DFT results

When monoclinic Ba2Zn2SnAs4 (space group C2/m, No. 12) is calculated with r²SCAN+rVV10, the atomic volume is 25.4 Å^3/atom. When monoclinic LaBiIn2Se4 (space group P2/m, No. 10) is calculated with r²SCAN+rVV10, the atomic volume is 29.9 Å^3/atom. When Sr2CuTe2F2 (space group P-4m2) is calculated with r²SCAN, the atomic volume is 23.2 Å^3/atom. We ran r²SCAN on trigonal Sc3PtZn2 (space group P-3m1, No. 164) and found that its atomic volume is 18.1 Å^3/atom. We ran r²SCAN+rVV10 on orthorhombic TlSrCl3 (space group Cmcm, No. 63) and found that its atomic volume is 30.2 Å^3/atom. When NaPb2LaSe4 (space group P2/m) is calculated with r²SCAN+rVV10, the atomic volume is 28.4 Å^3/atom. We ran r²SCAN+U on Ni5O8 (space group Imm2) and found that its atomic volume is 10.1 Å^3/atom. When Na2Pu2O7 (space group C2/m) is calculated with r²SCAN+U, the atomic volume is 14.3 Å^3/atom. We ran r²SCAN on ZnBeSe2 (space group Cm) and found that its atomic volume is 19.9 Å^3/atom. When tetragonal Sc4Ru3Ag (space group P4/mmm, No. 123) is calculated with r²SCAN, the atomic volume is 17.0 Å^3/atom. When rhombohedral Sc4AgAu2Zn (space group R-3m, No. 166) is calculated with r²SCAN, the atomic volume is 19.2 Å^3/atom. We ran r²SCAN+U+rVV10 on tetragonal Fr3CoCl5 (space group I4/mcm, No. 140) and found that its atomic volume is 34.9 Å^3/atom.